methylated amorphous SiO2 with 2.8 Si-CH3/nm² and 1.4 OH/nm² (model of SiOCH), (2,4-dimethylpentadienyl)(ethylcyclopentadienyl)ruthenium adsorbed on a full inhibitor layer of butylphosphonic acid (bound by BuPO3H2 + OH* → PC4H10O3* + H2O; 0.7 per nm²), A = 1.45 nm² per cell by r2SCAN+rVV10 (remark: one patch of a glass that a learned potential made; the slab may have a lower form) => closest approach of the molecule's C to any inhibitor H atom 2.15 Å, elevation of the precursor's Ru above the highest non-hydrogen atom of the undisturbed layer 1.0 Å, q_Bader of the adsorbed molecule 0.03 e